Simulation summary

compound & symmetry & system & functional & remark & result & lab value \\
\hline
rhombohedral Ga$_2$Al$_3$P$_3$As$_2$ & R3m & ε$_{biax}$ = +1% in the (0001) plane, all other strains zero & DFT-PBEsol & doubtful & direction-averaged optical dielectric constant 10.06; polarization-averaged long-wavelength refractive index 3.172 & - \\
orthorhombic Ca$_2$Y$_2$AgAuTe$_6$ & Amm2 & ε$_{biax}$ = +2% in the (001) plane, all other strains zero & DFT-PBEsol & doubtful & direction-averaged optical dielectric constant 10.87; polarization-averaged long-wavelength refractive index 3.296 & - \\
Sc5GaN6 & Cm & - & DFT-PBEsol & - & direction-averaged optical dielectric constant 6.684; polarization-averaged long-wavelength refractive index 2.585 & - \\
rhombohedral Ba$_3$GeS$_4$O & R3m & - & DFT-PBEsol & - & direction-averaged optical dielectric constant 4.959; polarization-averaged long-wavelength refractive index 2.227; optical anisotropy Δn (n$_e$ − n$_o$) -0.197 & - \\
Mg2Cd3Te5 & I-4m2 & - & DFT-PBEsol & doubtful & direction-averaged optical dielectric constant 7.303; polarization-averaged long-wavelength refractive index 2.702 & - \\
alpha-PbO2-type SnO2 & Pbcn & - & DFT-r2SCAN & - & direction-averaged optical dielectric constant 4.209; polarization-averaged long-wavelength refractive index 2.052 & SnO2 (rutile, P42/mnm): electronic permittivity 3.92 (low temperature), refractive index 2.006 \\
monoclinic Cu$_2$Ga$_2$STe$_3$ & C2 & - & r2SCAN+D3(BJ)-ATM & doubtful & direction-averaged optical dielectric constant 10.79; polarization-averaged long-wavelength refractive index 3.285 & - \\
tetragonal ZnInGaTe$_4$ & I$\bar{4}$ & - & r2SCAN+D4 & doubtful & direction-averaged optical dielectric constant 8.956; polarization-averaged long-wavelength refractive index 2.993 & - \\
monoclinic Mg$_3$ZnSe$_2$Te$_2$ & C2 & - & DFT-r2SCAN & - & direction-averaged optical dielectric constant 5.189; polarization-averaged long-wavelength refractive index 2.278 & - \\
tetragonal InAl$_4$P$_5$ & I$\bar{4}$m2 & - & EV93 & - & direction-averaged optical dielectric constant 7.739; polarization-averaged long-wavelength refractive index 2.782 & - \\
monoclinic Ba$_4$RhAsBrCl & P2/m & +2% uniaxial deformation along [010] & DFT-r2SCAN & doubtful & direction-averaged optical dielectric constant 6.385; polarization-averaged long-wavelength refractive index 2.527 & - \\
trigonal BaCu$_2$GeS$_4$ & P3$_1$21 & pressure: 1 GPa & DFT-PBEsol & doubtful & direction-averaged optical dielectric constant 8.399; polarization-averaged long-wavelength refractive index 2.898 & - \\
monoclinic LaY$_3$In$_4$O$_{12}$ & Pm & - & DFT-PBEsol & - & direction-averaged optical dielectric constant 4.745; polarization-averaged long-wavelength refractive index 2.178 & - \\
tetragonal K$_2$MgSiS$_4$ & I$\bar{4}$2m & - & DFT (LDA) & - & direction-averaged optical dielectric constant 4.190; polarization-averaged long-wavelength refractive index 2.047; optical anisotropy Δn (n$_e$ − n$_o$) 0.104 & - \\
SrAcGaO4 & I4mm & - & r2SCAN+D4 & - & direction-averaged optical dielectric constant 4.087; polarization-averaged long-wavelength refractive index 2.022; optical anisotropy Δn (n$_e$ − n$_o$) 0.010 & - \\
rhombohedral Na$_2$CaGeCl$_6$ & R3 & -2.25% biaxial strain parallel to (0001) & DFT (LDA) & - & direction-averaged optical dielectric constant 3.386; polarization-averaged long-wavelength refractive index 1.840; optical anisotropy Δn (n$_e$ − n$_o$) 0.024 & - \\
CsRbLi2Mg2O4 & Cm & - & r2SCAN+D3(BJ)-ATM & - & direction-averaged optical dielectric constant 3.078; polarization-averaged long-wavelength refractive index 1.754 & - \\
Mg3ZnGe2O8 & R-3m & - & DFT-PBEsol & - & direction-averaged optical dielectric constant 3.746; polarization-averaged long-wavelength refractive index 1.935; optical anisotropy Δn (n$_e$ − n$_o$) -0.042 & - \\
orthorhombic MoW$_2$N$_6$ & C222 & pressure: 0.5 GPa & DFT-r2SCAN & doubtful & direction-averaged optical dielectric constant 10.21; polarization-averaged long-wavelength refractive index 3.196 & - \\
cubic ZnTe (zinc telluride) & F$\bar{4}$3m & - & DFT-r2SCAN & - & direction-averaged optical dielectric constant 7.851; polarization-averaged long-wavelength refractive index 2.802; optical anisotropy Δn (n$_e$ − n$_o$) 0.000 & electronic permittivity 7.28 (300 K), refractive index 2.72 (zincblende, at 2870 nm) \\
KTlInTaSe4 & I222 & - & r2SCAN+D3(BJ) & - & direction-averaged optical dielectric constant 6.676; polarization-averaged long-wavelength refractive index 2.584 & - \\
orthorhombic Cu$_2$CdSiS$_4$ & Pmn2$_1$ & pressure: 5 GPa & r2SCAN+D3(BJ)-ATM & - & direction-averaged optical dielectric constant 6.796; polarization-averaged long-wavelength refractive index 2.607 & - \\
monoclinic K$_2$PtSeS & C2/c & - & DFT-r2SCAN & - & direction-averaged optical dielectric constant 5.221; polarization-averaged long-wavelength refractive index 2.285 & - \\
orthorhombic ZnGaNO & Pca2$_1$ & - & AK13 & - & direction-averaged optical dielectric constant 4.427; polarization-averaged long-wavelength refractive index 2.104 & - \\